Computed values

| formula | symmetry | theory | mean atomic volume [Å³ per atom] |
|---|---|---|---|
| Ta2Pr2O7Cl2 | #12 | r2SCAN meta-GGA | 14.9 |
| copper iron sulfide Cu3FeS4 | #121 | r2SCAN meta-GGA | 17.6 |
| NiLaTeO6 | #5 | r2SCAN+U | 13.2 |
| titanium tin oxide Ti9SnO20 | #12 | r2SCAN meta-GGA | 10.6 |
| tetragonal scheelite lutetium orthoniobate | - | r2SCAN meta-GGA | 11.9 |
| cubic perovskite CsCaBr3 | Pm-3m | r2SCAN+rVV10 | 36.2 |
| K2NiF4-type FeK2F4 | - | r2SCAN+U | 16.0 |
| RhAgGeS4 | #74 | r2SCAN meta-GGA | 18.8 |